Within r2SCAN linear response, TlBaLaCuO5 (P4mm, No. 99) is found to have a linear-response magnon speed of 166.4 km s⁻¹.